formula & symmetry & system & functional & result & experimental value \\
\hline
HgLa$_{3}$O$_{2}$ & Immm, orthorhombic & - & r2SCAN with the coupling to phonons & r2SCAN Sommerfeld coefficient 12.31 mJ/(mol K²) & - \\
HfTeS & P3m1, trigonal & - & r2SCAN+rVV10, for the best-conducting or the mean polarisation & threshold energy for interband transitions to give ε″ = 1 (most conductive or averaged polarisation) 0.78 eV & - \\
delafossite ScAgO$_{2}$ & R$\bar{3}$m, rhombohedral & temperature: 300 & Boltzmann equation in the hybrid HSE06 & average κ$_{L}$ at 300 K (HSE06, BTE) 25.24 W/mK; HSE06 Boltzmann-transport lattice thermal conductivity κ$_{l}$ along the poorest-conducting direction at 300 K 21.43 W/mK; anisotropy factor κ$_{lat}$(max)/κ$_{lat}$(min) at T = 300 K from the BTE with the HSE06 hybrid functional 1.53; HSE06 mean relative line width of the phonon modes at 300 K from the Peierls-Boltzmann equation 2.00 %; coherence fraction κ$_{C}$/κ$_{L}$ at 300 K (HSE06, BTE) 0.77 % & - \\
Mg$_{2}$GeSiN$_{4}$ & Pmn2$_{1}$, orthorhombic & - & phonons at Γ and the response to a field (r2SCAN) & zero-frequency dielectric constant ε(0) given to AMSET 8.5; effective POP energy 97 meV & - \\
CaF2-type nickel disilicide & - & - & phonons alone in r2SCAN, at 300 K & electron MFP at 300 K (r²SCAN, incl. SOC correction if any) 14.0 nm; phonon contribution to the electrical resistivity at 300 K 11.69 μΩ·cm & resistivity 50 μΩ cm (approximate value, silicide formed at 750 C) \\
Cd$_{2}$Au$_{4}$Ca & I4/mmm, tetragonal & - & r2SCAN meta-GGA & volumetric mass density 12.28 g/cc; decomposition energy ΔE$_{d}$ (compound minus competing phases) -20 meV per atom; density of states at the Fermi level 0.27 per eV per atom & - \\
Ga$_{3}$Cu$_{3}$SiSe$_{8}$ & P$\bar{4}$, tetragonal & temperature: 300 & HSE06 hybrid DFT & BTE-predicted c-direction phonon thermal conductivity κ$_{ph}$ at 300 K in HSE06 5.88 W/mK & - \\
Ga$_{2}$Y$_{5}$O$_{2}$ (011) surface & Imma, orthorhombic & - & r2SCAN meta-GGA & specific surface energy 1.05 J m⁻² & - \\